PBE predicts that B1 NbC has a density of states within about 0.2 eV of the Fermi level of 0.371 states/eV per atom and a mean Fermi velocity of 8.012 10⁵ m/s. LDA predicts that Hf2Ti3SiCN3 (Imm2) has a density of states within about 0.2 eV of the Fermi level of 0.412 states/eV per atom.